Computed values

Crystal  Case  Method  Remark  Result
m-WO3(001), clean surface  etch step NF3(g) → 2 F (each on 1 W) + NF (on 1 O) (NF3 breaking its N-F bond), 1.08 nm² supercell  rev-vdW-DF2//r2SCAN+rVV10  not checked against measurements  barrier height measured from the adsorbed state 0.62 eV; transition state energy with respect to the separated reactants 0.31 eV; barrier height for the reverse reaction 2.24 eV; overall barrier (largest rise from any state to a later one) 0.62 eV
2×1-reconstructed Si(001), otherwise H-terminated  reaction Si3H8(g) → Si2H5* + SiH3* (dissociative adsorption) at the two atoms of one dimer (bare Ge and bare Ge), 2.36 nm² supercell  RPBE//r2SCAN+rVV10  r2SCAN+rVV10 missed its lab check on barriers  ΔE‡ (from the adsorbed state) 0.79 eV; ETS relative to separated reactants 1.00 eV; reverse activation barrier Ea(rev) 2.25 eV; overall energy barrier (largest rise from any state to a later one) 1.00 eV
H-terminated Si(111) (except at the reaction site)  reaction CH3* + H* → CH4(g) (recombinative desorption) at two neighbouring top atoms (Si-CH3 and Si-H), cell area 1.15 nm²  RPBE//r2SCAN+rVV10  r2SCAN+rVV10 missed its lab check on barriers; a state with two lone dangling bonds may have a lower, spin-polarized form  reaction barrier 2.99 eV; E(TS) − E(adsorbed products) 1.22 eV
TiN(111) ending in a complete oxygen layer at the would-be nitrogen sites, with every third O atom bonded to H  reaction O-H* + MoO2Cl2 → O-MoOCl2(OH)*, surface cell area 0.93 nm²  RPBE//r2SCAN+rVV10  r2SCAN+rVV10 missed its lab check on barriers; crowded by its periodic images; the adsorbed molecule is an ion  barrier height measured from the adsorbed state 0.13 eV